Calculated properties

At the GGA-PBEsol level, the band of the O-H stretch of weakly hydrogen-bonded OH bonded to Si (the lower in wavenumber of 2 such; one mode per cell) at the reacting site before the step O-H* + InMe3 → O-InMe2* + CH4 on hydroxylated (101) face of α-cristobalite SiO2 with 4.9 OH nm⁻² present as single silanols (simulation cell of 1.6 nm²) (remark: such values missed their lab check in r2SCAN+rVV10) shows a harmonic vibrational wavenumber ν̃ of 3493 1/cm.
At the GGA-PBEsol level, the band of the O-H stretch of hydrogen-bonded OH bonded to two Zr (the lower in wavenumber of 2 such; one mode per cell) at the reacting site after the step O-H* + MoO2Cl2 → O-MoO2Cl* + HCl on hydroxylated monoclinic ZrO2(001), with 7.5 bridging OH per nm² (1.1 nm² cell) (remark: such values missed their lab check in r2SCAN+rVV10; the product may have lower forms) shows a harmonic vibrational wavenumber ν̃ of 2825 1/cm.
According to GGA-PBEsol, the band of the bend of OH bonded to two Hf (the higher in wavenumber of 2 such; 3 modes per cell) at the reacting site before the step N-H* + HfCl4 → N-HfCl3* + HCl on aminated monoclinic HfO2(001), with 3.8 bridging NH2 and 3.8 bridging OH per nm² (1.1 nm² cell) (remark: such values missed their lab check in r2SCAN+rVV10) has a harmonic freq. (intensity-weighted avg.) of 1206 1/cm.
At the GGA-PBEsol level, the band of the symmetric Mo-C stretch of CH bonded to two C and two Mo (mixed with the skeletal bend at CH bonded to two C and two Mo; Mo-C stretch of CH bonded to two C and Mo; one mode per cell) at the reacting site before the step C5H5* + H* → CpH (earlier: CpH dissociates at a bond to H) on clean Mo(110) surface (simulation cell of 1.1 nm²) (remark: such values missed their lab check in r2SCAN+rVV10) shows a harmonic vibrational wavenumber ν̃ of 372 1/cm.
According to r2SCAN meta-GGA, a Na_Ga center in gallium nitride (GaN) (charge +1, C3v symmetry, local vibrational mode: the 3rd highest of 3, mostly of atoms other than the defect's Na, in a phonon gap) (remark: its lab check passed, but had no case like this; the ground state's spin is unsure) has an ω_harm of 456 1/cm and a ν̃_harm (¹⁴N → ¹⁵N at an N 2.24 Å from the defect Na) of 445 1/cm.
According to GGA-PBEsol, the band of the bend of OH bonded to two Al (the highest in wavenumber of 3 such; 6 modes per cell) at the reacting site before the step O-H* + HfBr4 → O-HfBr3* + HBr on hydroxylated α-Al2O3(0001), with 15.3 bridging OH per nm² (1.4 nm² cell) (remark: such values missed their lab check in r2SCAN+rVV10) has a harmonic freq. (intensity-weighted avg.) of 900 1/cm.
At the r²SCAN+rVV10 level, the band of the bend of GeH bonded to three Ge (2 modes per cell) at the reacting site after the step SiH3CH3(g) → SiH2CH3* + H* (at the two atoms of one dimer (bare Ge and bare Ge)) on Ge(001)-2×1 surface without adsorbates (simulation cell of 2.6 nm²) (remark: the product may have lower forms) shows a harmonic freq. (intensity-weighted avg.) of 557 1/cm and a harmonic frequency with H replaced by D of 398 1/cm.
According to GGA-PBEsol, the band of the bend of OH bonded to Ga and In (the 4th highest in wavenumber of 5 such; one mode per cell) at the reacting site after the step O-SiH2(NEt2)* + H2O → O-SiH2(OH)* + HNEt2 (earlier: SiH2(NEt2)2 binds at O-H and loses NEt2 as HNEt2) on a-InGaZnO4 terminated by OH at an areal density of 6.9 nm⁻² (simulation cell of 1.2 nm²) (remark: such values missed their lab check in r2SCAN+rVV10; one small patch, and a learned potential made the glass; the product may have lower forms) has a harmonic vibrational wavenumber ν̃ of 797 1/cm.
At the HSE06 at r²SCAN's lattice level, the B_Si-Si_Hf associate in zircon-type HfSiO4 (charge -1, Cs symmetry, local vibrational mode: the 3rd highest of 3, in a phonon gap) (remark: its lab check passed, but had no case like this) shows a harmonic mode frequency ω (96-site supercell, Brillouin zone sampled at one point) of 807 1/cm.
According to r2SCAN meta-GGA, the N_S-O_S associate in 2H-MoS2 (#194) (2H polytype, at the measured lattice, charge -1, C3v symmetry, local vibrational mode: the highest of 3, shared by the defect's N and O) has an ω_harm of 696 1/cm, a harmonic frequency ω with nitrogen-15 substituted for the defect's nitrogen-14 atom of 684 1/cm and a harmonic wavenumber after ¹⁶O → ¹⁸O isotopic substitution of the defect's oxygen of 681 1/cm.
According to rev-vdW-DF2, the band of the Ge-Si stretch of SiH bonded to two Cl and Ge (one mode per cell) at the reacting site after the step SiH2Cl2(g) → SiHCl2* + H* (at neighbouring atoms of two dimers in one row (bare Ge and bare Ge)) on clean Si(001)-2×1 (2.4 nm² cell) (remark: the product may have lower forms) has a harmonic vibrational wavenumber ν̃ of 339 1/cm.
According to rev-vdW-DF2, the band of the rock of NH2 bonded to Si (mixed with the motion of the slab's own bonds; Si-N stretch of NH2 bonded to Si; the lower in wavenumber of 2 such; 4 modes per cell) at the reacting site before the step N-H* + HfCl4 → N-HfCl3* + HCl on Si3N4 (amorphous, surface NH2: 4.3 nm⁻², surface NH: 4.3 nm⁻²) (simulation cell of 1.2 nm²) (remark: such values missed their lab check in r2SCAN+rVV10; one small patch, and a learned potential made the glass) has a harmonic freq. (intensity-weighted avg.) of 848 1/cm.